Computed values

Q: What does HISS give for a (110)-oriented surface of AuMoTi₂ (Fm3̄m) (film 4.5 angstroms in thickness) (remark: doubtful: it includes the strain energy of another functional's geometry)?
A: The γ_surf is 2.15 J/m2.